Calculated properties

Mg3ZnTe4 (P-43m); hybrid DFT (HSE06); high-frequency dielectric constant ε_∞: 5.50; n: 2.35; birefringence: 0.000; R (below E_g): 0.162; α_el: 36.7 Å³ per formula unit
Y3Mg3PdGe2 (P-62m); DFT (r2SCAN); λ: 0.20; percentage of the electron-phonon coupling constant λ from the three lowest branches: 16 %; superconducting transition temperature: 0.00 K; anisotropic superconducting transition temperature: 0.00 K; Sommerfeld constant γ including the electron-phonon factor (1 + λ): 6.7 mJ/(K² mol of formula units); total density of states at E_F (spin up + spin down): 0.26 per eV per atom
Mn7SiO12 (I41/acd), T = 300 K; r2SCAN+U; ω at 50% κ_ph accumulation (100 nm grains): 83 cm^-1; ω at 90% κ_ph accumulation (100 nm grains): 243 cm^-1
BaYSi4N7 (P63mc); DFT (r2SCAN); energy above hull (E_hull): 0.0 meV per atom; E_coh per atom: 5.96 eV/atom; density: 4.62 g/cm3 [lab value: density = 4.634 g/cm³ (powder, from X-ray cell)]
BaUTe4 (C2/m), at 600 K; r2SCAN+rVV10; ω at 50% κ_ph accumulation (100 nm grains): 37 cm^-1; ω at 90% κ_ph accumulation (100 nm grains): 90 cm^-1
Y2Hf2O5S2 (I4/mmm); DFT (r2SCAN); frequency of the highest polar LO mode: 957 cm^-1
BaVOF4 (Fdd2); r2SCAN+U (remark: without LO-TO splitting); highest optical phonon frequency at Γ: 1011 cm^-1
Ba3In(BO3)3 (R-3), T = 300 K; DFT (r2SCAN); lattice contribution to the thermal conductivity along a within one grain of size 100 nm: 1.7 W/(m·K); grain-interior phonon thermal conductivity parallel to b at 100 nm grain size: 1.7 W/(m·K); κ_L ∥ c (within one 100 nm grain): 2.1 W/(m·K)
SrCo2O4 (P21/m), T = 600 K; r2SCAN+U; median heat-carrier speed in the least thermally conductive direction: 2.5 km/s; median relaxation time τ of the heat carriers in the most thermally resistive direction: 11 ps
In2S3 (Cc); r2SCAN+rVV10 and r2SCAN (remark: signs depend on the cell's orientation); d11: -7.3 pC/N; d12: 7.6 pC/N; d13: 0.7 pC/N; d15: -6.8 pC/N; d24: 3.0 pC/N; d26: 17.2 pC/N
Gd3BiO3 (C2/m); DFT (r2SCAN) (remark: without LO-TO splitting); highest optical phonon frequency at Γ: 511 cm^-1
Zr(AsO4)F (C2/m), free holes; HSE06 with spin–orbit coupling (remark: The holes are so heavy that they may hop rather than move in bands, which the calculation assumes); Seebeck coefficient (1e+18 cm⁻³ doping, 300 K): 785 μV/K; Seebeck coefficient (1e+19 cm⁻³ doping, 300 K): 587 μV/K; Seebeck coefficient (1e+20 cm⁻³ doping, 300 K): 388 μV/K; Seebeck coefficient (1e+21 cm⁻³ doping, 300 K): 189 μV/K
Cd3BeO4 (Pmn21), electrons as charge carriers; r2SCAN with spin–orbit coupling (remark: The undoped crystal's own electrons and holes change the coefficient by 10 μV/K or more up to 10¹⁸ per cm³ at 900 K, and the second set's often at heavier doping and lower temperature too. Those values hang on the gap, and on giving electrons and holes the same relaxation time. r2SCAN usually makes a gap too narrow. HSE06 gives these bands a gap of 1.84 eV); Seebeck coefficient (1e+18 cm⁻³ doping, 600 K): -379 μV/K; Seebeck coefficient (1e+19 cm⁻³ doping, 600 K): -193 μV/K; Seebeck coefficient (1e+20 cm⁻³ doping, 600 K): -66 μV/K
ZnBe3Te4 (P-43m), electrons as charge carriers; r2SCAN with spin–orbit coupling; highest power factor normalised by the relaxation time at room temperature: 13 ×10¹⁰ W/(m K² s); highest power factor normalised by the relaxation time at 600 K: 41 ×10¹⁰ W/(m K² s); highest power factor normalised by the relaxation time at 900 K: 81 ×10¹⁰ W/(m K² s)
Ba2Cr2Ti4O13 (C2/m); hybrid DFT (HSE06); high-frequency dielectric constant ε_∞: 4.52; n: 2.13; birefringence: 0.168; R (below E_g): 0.130; α_el: 34.1 Å³ per formula unit
AlVSbO6 (P42nm); r2SCAN+U; shortest Al–O bond length: 1.89 angstrom; shortest V–O bond length: 1.92 angstrom; shortest Sb–O bond length: 1.97 angstrom
ZnGeO3 (C2/c), at 600 K; DFT (r2SCAN); lattice contribution to the thermal conductivity along a within one grain of size 100 nm: 1.8 W/(m·K); grain-interior phonon thermal conductivity parallel to b at 100 nm grain size: 1.5 W/(m·K); κ_L ∥ c (within one 100 nm grain): 2.4 W/(m·K)
Bi2ZnFeO6 (R3); r2SCAN+U; Bi RMS displacement per axis at 298 K: 0.080 angstrom; Zn RMS displacement per axis at 298 K: 0.088 angstrom; Fe RMS displacement per axis at 298 K: 0.077 angstrom; O RMS displacement per axis at 298 K: 0.093 angstrom
Ag2MgSnTe4 (I-42m); r2SCAN+rVV10; u_rms of Te along c at 298 K: 0.140 angstrom; 298 K rms displacement ⟨u_⊥c²⟩^(1/2) of tellurium atoms: 0.153 angstrom
Cd2ZnTe3 (Cc); HSE06 with spin–orbit coupling; number density of carriers of each sign without doping at 900 K: 1.7e+15 per cm³
Bi2NiO6 (P42/mnm); r2SCAN+U; vibrational contribution to the free energy at 50 K: 61 meV per atom; vibrational contribution to the free energy at 100 K: 59 meV per atom; vibrational contribution to the free energy at 200 K: 49 meV per atom; vibrational contribution to the free energy at 298 K: 31 meV per atom; vibrational contribution to the free energy at 600 K: -62 meV per atom; vibrational contribution to the free energy at 1000 K: -241 meV per atom
KRh2As2 (I4/mmm); DFT (r2SCAN); phonon energy at which the cumulative resistivity at 77 K reaches 50% of its total: 14 meV
monazite NdPO4; DFT (r2SCAN); strongest IR peak position: 1027 cm^-1; maximum IR mode intensity: 868 km/mol; total IR intensity: 4561 km/mol; frequency of the highest polar LO mode: 1176 cm^-1
MgSb4Se7 (C2/m); r2SCAN with spin–orbit coupling (remark: The undoped crystal's own electrons and holes change the coefficient by 10 μV/K or more up to 10¹⁸ per cm³ at 600 K and up to 10¹⁹ at 900 K, and the second set's often at heavier doping and lower temperature too. Those values, of which some even have their sign reversed, hang on the gap, and on giving electrons and holes the same relaxation time. r2SCAN usually makes a gap too narrow. HSE06 gives these bands a gap of 0.58 eV); thermopower S (undoped, best-conducting direction, 300 K): -282 μV/K; thermopower S (undoped, best-conducting direction, 600 K): -177 μV/K; thermopower S (undoped, best-conducting direction, 900 K): -137 μV/K; intrinsic S at room temperature along the principal axis with the second-largest σ: -429 μV/K; intrinsic S at T = 600 K along the principal axis with the second-largest σ: -261 μV/K; intrinsic S at T = 900 K along the principal axis with the second-largest σ: -174 μV/K